Computed values

formula & symmetry & system & method & remark & result \\
\hline
MnCo2PdNi4 & Pmmm & - & GGA-PBEsol & - & DOS within ~0.2 eV of EF 1.436 states/eV per atom; spin polarization ratio near the Fermi energy -42.94 %; maximum atom-resolved spin moment 2.901 Bohr magnetons; magneto-crystalline anisotropy energy per atom (positive values indicate an easy axis) -0.047 meV/atom; MAE density (easy axis if positive) -0.671 MJ/m³; local orbital moment on the most magnetic species 0.005 Bohr magnetons \\
Ba₆SiGeO₂ & I-42m & - & HSE06 & - & theoretical minimum direct band gap 0.366 eV \\
titanium gallium carbide Ti₃GaC & Pm-3m & under biaxial strain of -1.5% in the (001) plane & r2SCAN+SOC & - & DOS within ~0.2 eV of EF 0.571 states/eV per atom; strain energy per atom 8.126 meV/atom; mean in-plane stress (negative in compression) -6.302 GPa \\
SrRuTeO6 & P312 & - & HSE06 & - & maximum atom-resolved spin moment 1.338 Bohr magnetons \\
barium magnesium mercury oxide Ba₂MgHgO₄ & P2/m & - & GGA-PBEsol & - & mean atomic volume 23 A^3/atom \\
barium cadmium bismuth antimonide Ba₆CdBiSb & P-6 & - & SevenNet-0 (machine-learned potential) & - & E_f -0.8 eV atom⁻¹ \\
CsReCl6 & R-3m & at 1 GPa & GGA-PBEsol & - & mean atomic volume 28 A^3/atom \\
Sr2CoGa2O6 & C2/m & - & HSE06 & - & net magnetic moment μ 0.3 μB/atom \\
α-Ta₂C & P-3m1 & - & HSE06 & - & DOS within ~0.2 eV of EF 0.210 states/eV per atom; Fermi-surface average of vF 5.091 10⁵ m/s \\
titanium cadmium phosphide Ti₆Cd₂P & P-62m & - & r²SCAN & - & mean atomic volume 17 A^3/atom \\
TiRe₂S₄Se₂ & P3m1 & under 2 GPa & rev-vdW-DF2 & - & DOS within ~0.2 eV of EF 0.689 states/eV per atom \\
YMn₂GeSi & I4mm & - & LDA & - & DOS within ~0.2 eV of EF 0.545 states/eV per atom; spin polarization ratio near the Fermi energy 2.04 %; maximum atom-resolved spin moment 1.651 Bohr magnetons; magneto-crystalline anisotropy energy per atom (positive values indicate an easy axis) 0.192 meV/atom; MAE density (easy axis if positive) 2.037 MJ/m³; local orbital moment on the most magnetic species 0.048 Bohr magnetons \\
C₁₂H₆Se₆ & C2/c & under 8 GPa & PET-OMat-S+D3(BJ) (machine-learned potential) & - & wavenumber of the lowest-lying optical phonon at the Brillouin zone centre (negative if imaginary) 65.85 cm^-1 \\
potassium lanthanum niobium oxide K₂LaNb₅O₁₅ & P4/mbm & under biaxial strain of -3.6% in the (001) plane & BEEF-vdW & - & mean atomic volume 13 A^3/atom \\
rock-salt KBr & Fm-3m & +1.5% uniaxial strain along [111] & GGA-PBEsol & - & strain energy per atom 0.314 meV/atom; axial stress under uniaxial loading (tensile positive) 0.211 GPa \\
SrCaAu₂Ga₂ intermetallic & P-3m1 & under uniaxial strain of -1% in the [0001] direction & rSCAN & doubtful: the k-mesh, or the interpolation on it, may be too coarse & DOS within ~0.2 eV of EF 0.531 states/eV per atom \\